Computed values

crystal; space group; system; experiment; functional; remark; result
FeRh₄ZnSn₂; P4/mmm, No. 123; -; -; hybrid DFT (HSE06); -; "average DOS within approximately ±0.4 eV of the Fermi level 0.299 states/eV per atom; near-EF spin polarization -32.63 %; largest atomic spin magnetic moment 3.663 Bohr magnetons"
NiCuAl2; R3m; (11-20) surface, 4.1 Å film; -; SOGGA; -; WF 4.30 eV
BeGaSiN₃; Cc, No. 9; -; -; SevenNet-l3i5 (machine-learned potential); -; "Hill shear modulus 132.2 GPa; aggregate Young's modulus Y (VRH) 326.6 GPa; maximum phonon frequency at Γ (simulation cell) 846.2 1/cm; Hill-averaged Poisson ratio 0.235; isotropic aggregate VP 9.381 km/s; transverse acoustic velocity vT in polycrystalline form 5.520 km/s"
Ag₃GeS₄; I4̄2m, No. 121; neutral missing germanium atom (v_Ge), 32-atom host supercell, chemical potentials taken from the elemental phases; -; hybrid DFT (HSE06); doubtful: it includes the strain energy of another functional's geometry; defect formation enthalpy ΔHf 5.89 eV
cubic La2O3; Ia-3; -; La2O3 (A-type hexagonal, P-3m1): formation enthalpy -1790 kJ/mol (298 K); DFT (PBEsol); -; E_form -3.52 eV per atom
Ti3Cu2O; P4132; (001) surface, 10.0 Å film; -; hybrid DFT (HSE06); -; WF 3.78 eV
SrNi2Si; Pmmn; (100) surface, 7.9 Å film; -; DFT-LDA; doubtful: it includes the strain energy of another functional's geometry; surface formation energy 1.51 J m⁻²
Pt₂GeSi₂; P1̄, No. 2; neutral missing platinum atom (v_Pt) (9-fold site), 30-atom host supercell, chemical potentials taken from the elemental phases; -; hybrid DFT (HSE06); doubtful: it includes the strain energy of another functional's geometry; defect formation enthalpy ΔHf 3.05 eV
LaNiO₆At; P312, No. 149; substitutional barium impurity at the lanthanum site (Ba_La), sublattice concentration 1/6; -; DFT (r2SCAN); -; substitution energy E_sub 2.82 eV
Zr₂WMoS₈; Pmm2, No. 25; substitutional selenium impurity at the sulfur site (Se_S) (next to 2 Mo and 1 Zr), sublattice concentration 1/16; -; HSE06+D3(BJ); -; average DOS within approximately ±0.4 eV of the Fermi level 0.301 states/eV per atom
Hf2S; P-3m1; -; -; DFT (r2SCAN); -; bulk modulus K 139 GPa
Hf2Ni2AlSb; I-42d; -; -; DFT (PBEsol); -; bulk modulus K 141 GPa
Sr₂Rh₄ZnSn₃; P4̄m2, No. 115; substitutional aluminum impurity at the tin site (Al_Sn) (5-fold site), doped with 16.7% aluminum; -; PBEsol+DMFT; -; "largest local d moment surviving at long times in the paramagnet 0.042 Bohr magnetons; maximum instantaneous local moment of a d shell 1.115 Bohr magnetons"
In₅PAs₂Sb₂ (100) surface; Imm2, No. 44; film 4.4 angstroms in thickness; -; HISS+SOC; -; ionization potential (IP) 5.62 eV
Ga₄AlAs₅ (010) surface; Cm, No. 8; film 8.1 angstroms in thickness; -; HSE06@PBE; -; ionization potential (IP) 5.45 eV
Fe2Co3Pt4; C2/m; (001) surface, 15.0 Å film; -; EV93; -; calculated E_gap 0.00 eV
MnCo4Ni4; -; (100) film, about 11 Å thick (on the ordered crystal's own axes), with Pd for the outermost Ni; -; hybrid DFT (HSE06); -; calculated E_gap 0.00 eV
CrB-type YSi; Cmcm; Zr substituting for Y, 1 in 16; -; DFT (r2SCAN); -; "a-axis length 4.256 Å; cell length b 10.52 Å; unit cell dimension c 3.832 Å; ⟨dNN⟩ (dopant site, 7-fold coordination) 2.932 Å; relative change in volume per atom -1.328 %"
B1 HfC; -; substitutional zinc impurity at the hafnium site (Zn_Hf), sublattice concentration 1/16; -; hybrid DFT (HSE06); -; average DOS within approximately ±0.4 eV of the Fermi level 0.181 states/eV per atom
PtPd₅GeSi₂ (010) surface; Amm2, No. 38; film 5.6 angstroms in thickness; -; DFT (PBEsol); -; surface formation energy 1.76 J m⁻²
Mg₃SSe₂; Cc, No. 9; -; -; DD-r2SCANH; -; "calculated largest Eg near the Fermi energy 4.795 eV; calculated highest occupied to lowest unoccupied eigenvalue gap 4.795 eV"
2H-SnS₂; P3̄m1, No. 164; 2D sheet, 1-layer; SnS2 (P-3m1): ionisation energy 6.44 eV (single crystal, 300 K, slight surface contamination, possible band bending, XPS); HSE06@PBE; -; ionization potential (IP) 7.34 eV
VNbMo₂O₁₀; P4mm, No. 99; neutral carbon at an interstitial site (Cᵢ), calculated in a cell of 28 atoms; -; DFT (r2SCAN); -; maximum host-atom displacement 1.067 Å
AgInP2Se6; P-31c; -; -; HSE06+D3; -; calculated E_gap 1.56 eV